DFT results

Re3Ir [I4/mmm], neutral V_Ir center, 32-atom supercell, Re-rich conditions; PBEsol; formation energy: 3.49 eV
Mg2CdZn3O6 [P3m1], neutral O vacancy (site 4 of 6), 36-atom cell, from the pure elements; PBE; formation energy: 3.78 eV
In4AsP3 [P-43m], neutral V_As center, 32 atoms per supercell, pure elements as reference; LDA (remark: doubtful: it includes the strain energy of another functional's geometry); formation energy: 3.10 eV
Ti5Nb2N7 [C2/m], neutral N vacancy (site 4 of 4), 42-atom cell, from the pure elements; r²SCAN (remark: doubtful: it includes the strain energy of another functional's geometry); formation energy: 2.62 eV
GaAl2PAs2 [P3m1], neutral P_As center (next to 4 Al), 24 atoms per supercell, pure elements as reference; MACE-MPA-0 (machine-learned potential); formation energy: -0.28 eV
Ni4Al3Sn [Im-3m], neutral V_Sn center, 32 atoms per supercell, pure elements as reference; PBEsol (remark: doubtful); formation energy: 1.54 eV
SbNiO3 [R3], neutral V_Sb center (site 2 of 2), 40 atoms per supercell, pure elements as reference; RPBE (remark: doubtful: it includes the strain energy of another functional's geometry); formation energy: 1.63 eV
Mo2S3Se [Pmn21], neutral V_S center (site 3 of 3), 24 atoms per supercell, pure elements as reference; r²SCAN+rVV10 (remark: doubtful: it includes the strain energy of another functional's geometry); formation energy: 3.31 eV
GeSi2 [C2/m], neutral Ge_Si center (next to 2 Ge and 2 Si), -3% biaxial strain in the (001) plane (cubic {311}), 36-atom supercell, Ge-rich conditions; PBE+D3(BJ) (remark: doubtful: it includes the strain energy of another functional's geometry); formation energy: 0.15 eV
Be4TeSe3 [P-43m], neutral V_Se center, 32 atoms per supercell, pure elements as reference; r²SCAN+rVV10 (remark: doubtful: it includes the strain energy of another functional's geometry); formation energy: 5.32 eV
AgO [P42/mmc], neutral V_O center, 32-atom supercell, O-rich conditions; PBEsol; formation energy: 0.80 eV
BiSb3Se3Te3 [Cm], neutral V_Sb center (site 1 of 3), 30 atoms per supercell, pure elements as reference; LDA (remark: doubtful: it includes the strain energy of another functional's geometry); formation energy: 2.02 eV
GeSi2O6 [C2], neutral V_Si center, 36 atoms per supercell, pure elements as reference; r²SCAN (remark: doubtful: it includes the strain energy of another functional's geometry); formation energy: 16.51 eV
fcc Ag, neutral N_i center, 27 atoms per supercell, pure elements as reference; MACE-MPA-0 (machine-learned potential); formation energy: 3.25 eV
Mg3CdTe4 [P-43m], neutral Cd_Mg center, 32 atoms per supercell, pure elements as reference; MACE-MPA-0 (machine-learned potential); formation energy: 0.83 eV
SiGe [Cm], neutral Ge_Si center (site 4 of 5), 30-atom supercell, Ge-rich conditions; r²SCAN (remark: doubtful: it includes the strain energy of another functional's geometry); formation energy: 0.01 eV
GeSiO4 [P-421m], neutral O_i center, 24 atoms per supercell, pure elements as reference; LDA (remark: doubtful: it includes the strain energy of another functional's geometry); formation energy: 3.45 eV
Al5B2P7 [Cm], neutral V_Al center (site 1 of 3), 28 atoms per supercell, pure elements as reference; LDA (remark: doubtful: it includes the strain energy of another functional's geometry); formation energy: 3.48 eV
TaNb3N4 [C2], neutral Nb-on-Ta antisite, 32-atom cell, from the pure elements; PBEsol; formation energy: 0.01 eV
B2NP [R3m], neutral V_B center (next to 1 N), 28 atoms per supercell, pure elements as reference; r²SCAN (remark: doubtful: it includes the strain energy of another functional's geometry); formation energy: 1.46 eV
GeSiC [P3m1], neutral Si vacancy (3-fold site), 24-atom cell, from the pure elements; PET-MAD-S 1.6 (machine-learned potential); formation energy: -0.26 eV
Sr3CaSi8 [R32], neutral V_Si center (site 1 of 2), 24 atoms per supercell, pure elements as reference; SCAN (remark: doubtful: it includes the strain energy of another functional's geometry); formation energy: 1.22 eV
Ge3Si3N8 [R3], neutral N vacancy (next to 3 Ge), 28-atom cell, from the pure elements; LDA (remark: doubtful: it includes the strain energy of another functional's geometry); formation energy: 3.46 eV
TaNbSe2Te2 [P-6m2], neutral Te_Se center, 24 atoms per supercell, pure elements as reference; PET-OMat-S (machine-learned potential) (remark: doubtful: it includes the strain energy of another functional's geometry); formation energy: 0.78 eV